With Boltzmann equation in r2SCAN+rVV10, with Sn's mass set to 72.6, we obtain for triclinic SnAsS in P1̄ (temperature: 300, mass of: Sn, mass: 72.6) a share of the lattice thermal conductivity that is tunnelling between modes at 300 K by the Boltzmann equation in r2SCAN, with one element's mass changed of 1.94 %, a share of the heat-carrying phonons' scattering that is by four-phonon collisions at 300 K by the Boltzmann equation in r2SCAN, with one element's mass changed of 14.1 %, a free path beyond which half of the heat is carried at 300 K by the Boltzmann equation in r2SCAN, with one element's mass changed of 21.7 nm, a lattice thermal conductivity along a at 300 K by the Boltzmann equation in r2SCAN, with one element's mass changed of 2.62 W/(m K), a lattice thermal conductivity along b at 300 K by the Boltzmann equation in r2SCAN, with one element's mass changed of 6.54 W/(m K) and a lattice thermal conductivity along c at 300 K by the Boltzmann equation in r2SCAN, with one element's mass changed of 2.37 W/(m K).
With Boltzmann equation in r2SCAN, with As's mass set to 31, we obtain for orthorhombic InMg₂AsN₄ in Pmn2₁ (temperature: 300, mass of: As, mass: 31.0) a share of the lattice thermal conductivity that is tunnelling between modes at 300 K by the Boltzmann equation in r2SCAN, with one element's mass changed of 0.49 %, a share of the heat-carrying phonons' scattering that is by four-phonon collisions at 300 K by the Boltzmann equation in r2SCAN, with one element's mass changed of 2.5 %, a free path beyond which half of the heat is carried at 300 K by the Boltzmann equation in r2SCAN, with one element's mass changed of 438.4 nm, a lattice thermal conductivity along a at 300 K by the Boltzmann equation in r2SCAN, with one element's mass changed of 37.94 W/(m K), a lattice thermal conductivity along b at 300 K by the Boltzmann equation in r2SCAN, with one element's mass changed of 30.00 W/(m K) and a lattice thermal conductivity along c at 300 K by the Boltzmann equation in r2SCAN, with one element's mass changed of 37.64 W/(m K).
Calculations on hexagonal AcN in P6₃mc (temperature: 300, mass of: N, mass: 29.0) with Boltzmann equation in r2SCAN, with N's mass set to 29 yield a share of the lattice thermal conductivity that is tunnelling between modes at 300 K by the Boltzmann equation in r2SCAN, with one element's mass changed of 0.00 %, a share of the heat-carrying phonons' scattering that is by four-phonon collisions at 300 K by the Boltzmann equation in r2SCAN, with one element's mass changed of 4.0 %, a free path beyond which half of the heat is carried at 300 K by the Boltzmann equation in r2SCAN, with one element's mass changed of 55.9 nm, a lattice thermal conductivity along a at 300 K by the Boltzmann equation in r2SCAN, with one element's mass changed of 14.73 W/(m K), a lattice thermal conductivity along b at 300 K by the Boltzmann equation in r2SCAN, with one element's mass changed of 14.73 W/(m K) and a lattice thermal conductivity along c at 300 K by the Boltzmann equation in r2SCAN, with one element's mass changed of 20.45 W/(m K).
Calculations on double perovskite NbScBa₂O₆ (temperature: 300, mass of: Nb, mass: 183.8) with Boltzmann equation in r2SCAN, with Nb's mass set to 183.8 yield a share of the lattice thermal conductivity that is tunnelling between modes at 300 K by the Boltzmann equation in r2SCAN, with one element's mass changed of 6.15 %, a share of the heat-carrying phonons' scattering that is by four-phonon collisions at 300 K by the Boltzmann equation in r2SCAN, with one element's mass changed of 8.5 %, a free path beyond which half of the heat is carried at 300 K by the Boltzmann equation in r2SCAN, with one element's mass changed of 18.1 nm, a lattice thermal conductivity along a at 300 K by the Boltzmann equation in r2SCAN, with one element's mass changed of 6.80 W/(m K), a lattice thermal conductivity along b at 300 K by the Boltzmann equation in r2SCAN, with one element's mass changed of 6.80 W/(m K) and a lattice thermal conductivity along c at 300 K by the Boltzmann equation in r2SCAN, with one element's mass changed of 6.80 W/(m K).
Calculations on tetragonal ZnCdTe₂ in P4̄m2 (temperature: 300, mass of: Cd, mass: 24.3) with Boltzmann equation in r2SCAN+rVV10, with Cd's mass set to 24.3 yield a share of the lattice thermal conductivity that is tunnelling between modes at 300 K by the Boltzmann equation in r2SCAN, with one element's mass changed of 1.00 %, a share of the heat-carrying phonons' scattering that is by four-phonon collisions at 300 K by the Boltzmann equation in r2SCAN, with one element's mass changed of 26.0 %, a free path beyond which half of the heat is carried at 300 K by the Boltzmann equation in r2SCAN, with one element's mass changed of 164.6 nm, a lattice thermal conductivity along a at 300 K by the Boltzmann equation in r2SCAN, with one element's mass changed of 9.25 W/(m K), a lattice thermal conductivity along b at 300 K by the Boltzmann equation in r2SCAN, with one element's mass changed of 9.25 W/(m K) and a lattice thermal conductivity along c at 300 K by the Boltzmann equation in r2SCAN, with one element's mass changed of 8.01 W/(m K).
Calculations on monoclinic OsSbSe in P2₁/c (temperature: 300, mass of: Os, mass: 102.9) with Boltzmann equation in r2SCAN+rVV10, with Os's mass set to 102.9 yield a share of the lattice thermal conductivity that is tunnelling between modes at 300 K by the Boltzmann equation in r2SCAN, with one element's mass changed of 0.38 %, a share of the heat-carrying phonons' scattering that is by four-phonon collisions at 300 K by the Boltzmann equation in r2SCAN, with one element's mass changed of 2.2 %, a free path beyond which half of the heat is carried at 300 K by the Boltzmann equation in r2SCAN, with one element's mass changed of 100.2 nm, a lattice thermal conductivity along a at 300 K by the Boltzmann equation in r2SCAN, with one element's mass changed of 24.74 W/(m K), a lattice thermal conductivity along b at 300 K by the Boltzmann equation in r2SCAN, with one element's mass changed of 23.35 W/(m K) and a lattice thermal conductivity along c at 300 K by the Boltzmann equation in r2SCAN, with one element's mass changed of 24.15 W/(m K).
Calculations on tetragonal BeZn₃O₄ in I4̄2m (temperature: 300, grain: 20, mass of: Be, mass: 65.4) with Boltzmann equation in r2SCAN, with Be's mass set to 65.4 yield a share of the lattice thermal conductivity that is tunnelling between modes at 300 K by the Boltzmann equation in r2SCAN, with one element's mass changed of 1.00 %, a share of the heat-carrying phonons' scattering that is by four-phonon collisions at 300 K by the Boltzmann equation in r2SCAN, with one element's mass changed of 7.0 %, a free path beyond which half of the heat is carried at 300 K by the Boltzmann equation in r2SCAN, with one element's mass changed of 130.2 nm, a lattice thermal conductivity along a at 300 K by the Boltzmann equation in r2SCAN, with one element's mass changed of 27.80 W/(m K), a lattice thermal conductivity along b at 300 K by the Boltzmann equation in r2SCAN, with one element's mass changed of 27.80 W/(m K) and a lattice thermal conductivity along c at 300 K by the Boltzmann equation in r2SCAN, with one element's mass changed of 24.91 W/(m K).
Calculations on trigonal ZrMgN₂ in P3m1 (temperature: 300, mass of: Mg, mass: 65.4) with Boltzmann equation in r2SCAN, with Mg's mass set to 65.4 yield a share of the lattice thermal conductivity that is tunnelling between modes at 300 K by the Boltzmann equation in r2SCAN, with one element's mass changed of 1.08 %, a share of the heat-carrying phonons' scattering that is by four-phonon collisions at 300 K by the Boltzmann equation in r2SCAN, with one element's mass changed of 5.3 %, a free path beyond which half of the heat is carried at 300 K by the Boltzmann equation in r2SCAN, with one element's mass changed of 45.6 nm, a lattice thermal conductivity along a at 300 K by the Boltzmann equation in r2SCAN, with one element's mass changed of 18.71 W/(m K), a lattice thermal conductivity along b at 300 K by the Boltzmann equation in r2SCAN, with one element's mass changed of 18.71 W/(m K) and a lattice thermal conductivity along c at 300 K by the Boltzmann equation in r2SCAN, with one element's mass changed of 15.04 W/(m K).
With Boltzmann equation in r2SCAN, with Zr's mass set to 178.5, we obtain for Sr2Zr7O16 in R-3 (temperature: 300, mass of: Zr, mass: 178.5) a share of the lattice thermal conductivity that is tunnelling between modes at 300 K by the Boltzmann equation in r2SCAN, with one element's mass changed of 11.05 %, a share of the heat-carrying phonons' scattering that is by four-phonon collisions at 300 K by the Boltzmann equation in r2SCAN, with one element's mass changed of 3.9 %, a free path beyond which half of the heat is carried at 300 K by the Boltzmann equation in r2SCAN, with one element's mass changed of 47.5 nm, a lattice thermal conductivity along a at 300 K by the Boltzmann equation in r2SCAN, with one element's mass changed of 5.39 W/(m K), a lattice thermal conductivity along b at 300 K by the Boltzmann equation in r2SCAN, with one element's mass changed of 5.39 W/(m K) and a lattice thermal conductivity along c at 300 K by the Boltzmann equation in r2SCAN, with one element's mass changed of 6.27 W/(m K).
With Boltzmann equation in r2SCAN, with La's mass set to 23, we obtain for trigonal GaLaTeO₆ in P3̄1c (temperature: 300, mass of: La, mass: 23.0) a share of the lattice thermal conductivity that is tunnelling between modes at 300 K by the Boltzmann equation in r2SCAN, with one element's mass changed of 5.61 %, a share of the heat-carrying phonons' scattering that is by four-phonon collisions at 300 K by the Boltzmann equation in r2SCAN, with one element's mass changed of 2.9 %, a free path beyond which half of the heat is carried at 300 K by the Boltzmann equation in r2SCAN, with one element's mass changed of 37.6 nm, a lattice thermal conductivity along a at 300 K by the Boltzmann equation in r2SCAN, with one element's mass changed of 10.59 W/(m K), a lattice thermal conductivity along b at 300 K by the Boltzmann equation in r2SCAN, with one element's mass changed of 10.59 W/(m K) and a lattice thermal conductivity along c at 300 K by the Boltzmann equation in r2SCAN, with one element's mass changed of 6.85 W/(m K).
Calculations on monoclinic Ge₂S₃ in C2 (temperature: 300, mass of: S, mass: 127.6) with Boltzmann equation in r2SCAN+D4, with S's mass set to 127.6 yield a share of the lattice thermal conductivity that is tunnelling between modes at 300 K by the Boltzmann equation in r2SCAN, with one element's mass changed of 5.00 %, a share of the heat-carrying phonons' scattering that is by four-phonon collisions at 300 K by the Boltzmann equation in r2SCAN, with one element's mass changed of 22.0 %, a free path beyond which half of the heat is carried at 300 K by the Boltzmann equation in r2SCAN, with one element's mass changed of 46.6 nm, a lattice thermal conductivity along a at 300 K by the Boltzmann equation in r2SCAN, with one element's mass changed of 1.45 W/(m K), a lattice thermal conductivity along b at 300 K by the Boltzmann equation in r2SCAN, with one element's mass changed of 1.69 W/(m K) and a lattice thermal conductivity along c at 300 K by the Boltzmann equation in r2SCAN, with one element's mass changed of 0.67 W/(m K).
With Boltzmann equation in r2SCAN, with Hg's mass set to 89, we obtain for tetragonal ZnCdHg₂S₄ in I4̄2m (temperature: 300, mass of: Hg, mass: 89.0) a share of the lattice thermal conductivity that is tunnelling between modes at 300 K by the Boltzmann equation in r2SCAN, with one element's mass changed of 9.64 %, a share of the heat-carrying phonons' scattering that is by four-phonon collisions at 300 K by the Boltzmann equation in r2SCAN, with one element's mass changed of 41.4 %, a free path beyond which half of the heat is carried at 300 K by the Boltzmann equation in r2SCAN, with one element's mass changed of 13.9 nm, a lattice thermal conductivity along a at 300 K by the Boltzmann equation in r2SCAN, with one element's mass changed of 1.61 W/(m K), a lattice thermal conductivity along b at 300 K by the Boltzmann equation in r2SCAN, with one element's mass changed of 1.61 W/(m K) and a lattice thermal conductivity along c at 300 K by the Boltzmann equation in r2SCAN, with one element's mass changed of 1.30 W/(m K).
With Boltzmann equation in r2SCAN+D4, with Se's mass set to 127.6, we obtain for monoclinic GeSeS in P2₁/c (temperature: 300, mass of: Se, mass: 127.6) a share of the lattice thermal conductivity that is tunnelling between modes at 300 K by the Boltzmann equation in r2SCAN, with one element's mass changed of 3.00 %, a share of the heat-carrying phonons' scattering that is by four-phonon collisions at 300 K by the Boltzmann equation in r2SCAN, with one element's mass changed of 15.0 %, a free path beyond which half of the heat is carried at 300 K by the Boltzmann equation in r2SCAN, with one element's mass changed of 27.6 nm, a lattice thermal conductivity along a at 300 K by the Boltzmann equation in r2SCAN, with one element's mass changed of 0.88 W/(m K), a lattice thermal conductivity along b at 300 K by the Boltzmann equation in r2SCAN, with one element's mass changed of 2.04 W/(m K) and a lattice thermal conductivity along c at 300 K by the Boltzmann equation in r2SCAN, with one element's mass changed of 3.62 W/(m K).
With Boltzmann equation in r2SCAN, with Mg's mass set to 6, we obtain for rhombohedral In₂MgN₂ in R3̄m (temperature: 300, mass of: Mg, mass: 6.0) a share of the lattice thermal conductivity that is tunnelling between modes at 300 K by the Boltzmann equation in r2SCAN, with one element's mass changed of 1.42 %, a share of the heat-carrying phonons' scattering that is by four-phonon collisions at 300 K by the Boltzmann equation in r2SCAN, with one element's mass changed of 8.0 %, a free path beyond which half of the heat is carried at 300 K by the Boltzmann equation in r2SCAN, with one element's mass changed of 36.5 nm, a lattice thermal conductivity along a at 300 K by the Boltzmann equation in r2SCAN, with one element's mass changed of 15.24 W/(m K), a lattice thermal conductivity along b at 300 K by the Boltzmann equation in r2SCAN, with one element's mass changed of 15.24 W/(m K) and a lattice thermal conductivity along c at 300 K by the Boltzmann equation in r2SCAN, with one element's mass changed of 10.93 W/(m K).
With Boltzmann equation in r2SCAN, with In's mass set to 69.7, we obtain for monoclinic In₂Cu₂TeS₃ in C2 (temperature: 300, mass of: In, mass: 69.7) a share of the lattice thermal conductivity that is tunnelling between modes at 300 K by the Boltzmann equation in r2SCAN, with one element's mass changed of 1.77 %, a share of the heat-carrying phonons' scattering that is by four-phonon collisions at 300 K by the Boltzmann equation in r2SCAN, with one element's mass changed of 15.9 %, a free path beyond which half of the heat is carried at 300 K by the Boltzmann equation in r2SCAN, with one element's mass changed of 153.2 nm, a lattice thermal conductivity along a at 300 K by the Boltzmann equation in r2SCAN, with one element's mass changed of 6.30 W/(m K), a lattice thermal conductivity along b at 300 K by the Boltzmann equation in r2SCAN, with one element's mass changed of 5.97 W/(m K) and a lattice thermal conductivity along c at 300 K by the Boltzmann equation in r2SCAN, with one element's mass changed of 6.07 W/(m K).
With Boltzmann equation in r2SCAN, with Ca's mass set to 87.6, we obtain for Ca2Sn3O8 in C2/m (temperature: 300, mass of: Ca, mass: 87.6) a share of the lattice thermal conductivity that is tunnelling between modes at 300 K by the Boltzmann equation in r2SCAN, with one element's mass changed of 2.56 %, a share of the heat-carrying phonons' scattering that is by four-phonon collisions at 300 K by the Boltzmann equation in r2SCAN, with one element's mass changed of 3.3 %, a free path beyond which half of the heat is carried at 300 K by the Boltzmann equation in r2SCAN, with one element's mass changed of 72.2 nm, a lattice thermal conductivity along a at 300 K by the Boltzmann equation in r2SCAN, with one element's mass changed of 7.94 W/(m K), a lattice thermal conductivity along b at 300 K by the Boltzmann equation in r2SCAN, with one element's mass changed of 10.55 W/(m K) and a lattice thermal conductivity along c at 300 K by the Boltzmann equation in r2SCAN, with one element's mass changed of 11.73 W/(m K).